DFT results

PBEsol on r2SCAN geometries run on boron nitride, B knock-on, hexagonal BN structure, bonded to 3 N, 192-atom cell at 0 K, at r2SCAN+rVV10's lattice, kicked about 3° off [-1010], 3° from pointing at a bonded neighbour, on a line that passes 0.1 Å from the N atom 1.4 Å ahead, one trajectory after a recoil of 39.1 eV (remark: not checked against measurements) finished: total formation energy of the relaxed residual defects = 8.75 eV
r2SCAN+rVV10 on rescaled r2SCAN geometries run on tungsten mononitride (Pm-3m), migration of the helium interstitial (remark: not checked against measurements; a lower path may have been missed) finished: migration energy for three-dimensional diffusion excluding zero-point energy = 5.36 eV, 3D diffusion barrier with r2SCAN zero-point correction = 5.32 eV
HSE06 on r2SCAN geometries run on Ti-substituted GaN (P63mc, Ga-site dopant fraction 2.78%, dopant concentration 1.2×10²¹ cm⁻³), neutral dopant array, unrelaxed cell (undoped r2SCAN lattice), site symmetry m, SOC off (remark: not checked against measurements; another form is close in energy, and other methods may prefer it) finished: centre energy of the second-lowest minority-spin Ti d band in the conduction band relative to E_v = 6.28 eV, bottom of the second-lowest minority-spin Ti d level in the conduction band above the valence band edge = 6.21 eV, upper edge of the second-lowest spin-minority Ti d level lying in the CB, above E_VBM = 6.39 eV, filling of the second-lowest minority-spin Ti d level in the conduction band = 0.0 %, Ti weight of the second-lowest minority-spin Ti d state in the conduction band = 37 %
PBEsol + non-self-consistent spin-orbit coupling on rescaled r2SCAN geometries run on triniobium aluminide (Pm-3n), freestanding 0.72 nm (100) film, 5 atomic planes, Al/Nb termination top and bottom (remark: functionals differ widely on its moments) finished: electronic density of states at the Fermi energy, N(E_F) = 1.05 states/(eV atom)
transition-state theory on PBEsol with r2SCAN+rVV10's prefactor run on one adsorbed F atom on an Al(100) substrate (remark: the same calculation in r2SCAN+rVV10 missed its lab check on barriers) finished: adatom hop rate per path along the easy diffusion direction at 25 °C = 2.3e+09 s⁻¹, adatom hop rate per path along the easy diffusion direction at 100 °C = 1.2e+10 s⁻¹, adatom hop rate per path along the easy diffusion direction at 250 °C = 8.2e+10 s⁻¹, adatom hop rate per path along the easy diffusion direction at 400 °C = 2.3e+11 s⁻¹
ωB97X-D3(BJ) run on gas-phase formation of Co(C2H5)Cl and Zn(C2H5)Cl from CoCl2 and Zn(C2H5)2 via ligand exchange finished: Δ_rS(298 K, 1 bar) = 18.1 J/(mol K), zero-point energy difference (products minus reactants) = -1.3 kJ mol⁻¹
ωB97M-V//r2SCAN+rVV10 run on 2×1-reconstructed Ge(100) with SH and H sharing each dimer and no alternation of the SH side along the row, reaction S-H* + SiH3(NiPr2) → S-SiH3* + HNiPr2 (first ligand exchange), lateral cell area of 1.28 nm² (remark: not checked against measurements) finished: ΔE_ads before reaction (negative if bound) = -0.64 eV, net reaction energy including product desorption, from separated reactants to separated products = -0.54 eV, energy change from separated reactants to products still adsorbed on the surface = -1.07 eV, desorption energy of the gas-phase product = 0.53 eV
LAK on r2SCAN geometries run on amorphous InGaZnO_x (In/Ga/Zn molar ratio 1/3/6), O atom (bonded to 1 In and 3 Zn; 3.40 Å from the defect) at an O vacancy (charge 0; the missing O was bonded to 4 Zn; nearest metals Zn at 1.6 Å, Zn at 1.8 Å, Zn at 1.9 Å, Zn at 2.6 Å and Ga at 3.5 Å) (remark: such values missed their lab check; a learned potential made the glass) finished: C_Q(¹⁷O) = 1.64 MHz
DFT (PBEsol) run on otherwise H-covered Si(110), band of the Ge-Si stretch of SiH3 bonded to Ge (one mode per cell) at the reacting site after the step Si2H6(g) → SiH3* + SiH3* (at two bonded surface atoms (bare Si and bare Ge)), 1.3 nm² cell (remark: not checked against measurements; the product may have lower forms; less sure, as it couples to atoms that were held) finished: surface-normal component of the infrared intensity per cell = 0.0 km/mol
hybrid DFT (HSE06) run on ordered Mg0.5Zn0.5Se (P-4m2), silver incorporated on the magnesium sublattice (Ag_Mg), alloy with ordered site occupancies (remark: a lower state may be missing; a further charge may be stable) finished: highest stable charge state = 1 e, lower end of the stable charge-state range = -1 e
r2SCAN on r2SCAN+rVV10 geometries run on borophosphosilicate glass with three B and two P to 14 Si (modelled as Si28B6P4O75), reaction P=O + H2 → P(H)-OH of one molecule with one P=O bond, at one 1.45 Å bond picked for a low product, with the attacked P bonded to 4 O, and the double bond's O to 1 P (remark: the same calculation in r2SCAN+rVV10 missed its lab check on reaction energies; the glass is a bond-switching model) finished: E(product) − E(empty glass) − E(free molecule) = 0.40 eV
HISS run on defect complex of an oxygen vacancy and an added nitrogen atom near the a-Al2O3/a-InGaZnO4 heterointerface, at a depth of 2.5 Å in amorphous InGaZnO4 from interface 2 (remark: one site in one model; a nearby site is lower; a lower state of another sort isn't counted; a lower structure may be missing; the defect moves or rebonds away from this site; an unsure charge correction; not checked against measurements) finished: binding energy E_b referenced to an isolated N atom, positive for a bound state, for the Fermi level at the valence band maximum of amorphous InGaZnO4 = 10.98 eV, E_b(N) at E_F = midgap of a-InGaZnO4 (vs. free N atom, E_b > 0 means bound) = 5.80 eV
HSE06 ΔSCF on r2SCAN+rVV10 geometries run on clean h-La2O3(0001) surface, Si atom (in Cl2HSi; bonded to H and 2 Cl, and to O of the surface) of reacted SiHCl3 (split into Cl2HSi (on La and O) and Cl (on La)), coverage 0.83 × 10¹⁴ cm⁻² (remark: its lab check passed, but had no case like this; other products may be lower; a little less sure, as it converged slowly) finished: Si 2p3/2 BE (vs. E_vac of the adsorbate-free surface, one-point calibration to experiment) = 107.41 eV
PBEsol ΔSCF on r2SCAN+rVV10 geometries run on bare monoclinic-phase HfO2 (-111) substrate, C atom (in CH3Cl2Si; bonded to 3 H and Si) of reacted SiMeCl3 (split into CH3Cl2Si (on Hf and O) and Cl (on Hf)), coverage 0.76 × 10¹⁴ cm⁻² (remark: not checked against measurements; other products may be lower) finished: core-level C 1s binding-energy shift (relative to C bonded to 3 H and Si in gaseous SiMeCl3) = -0.76 eV
r2SCAN ΔSCF run on alpha-Al2O3 (R-3c), Ga on Al's site next to Zr on Al's site, charge -1, atom: O with 2 Al at 1.77 Å and 1 Zr at 2.05 Å, 2.1 Å from the defect (remark: such values missed their lab check) finished: E_B(O 1s) − E_B(O 1s, perfect crystal) = -1.67 eV, O 1s BE shift due to initial-state effects, relative to the perfect lattice = -1.31 eV, final-state term of the O 1s CLS (referenced to the defect-free bulk) = -0.36 eV
B3LYP-D4/C-PCM run on the first transition state in the aqueous oxidation of the Si-Si bond of SiHF2-SiH3 (a cluster model of silicon) by H2O2 with HF, 3 further explicit waters, etchant at 1 mol/L, its parts already together, multistep oxidation; at this point: Si-O forms and H transfer finished: length of the Si–Si bond to the leaving group = 2.359 angstrom, magnitude of the imaginary wavenumber = 505 1/cm, length of the partially formed Si-O bond = 1.951 angstrom, ∠(incoming group···central atom–leaving group) = 87 degrees